{"formula": "Pd2Cu", "sg": "I4/mmm", "xc": "PBEsol", "energy of formation [eV/atom]": -0.07}
{"formula": "Mg6Ga5N", "sg": "R-3c", "case": "neutral gallium vacancy defect (VGa) (10-fold site), 24-atom cell, chemical potentials of the pure elements", "xc": "PBEsol", "defect formation energy [eV]": 0.59}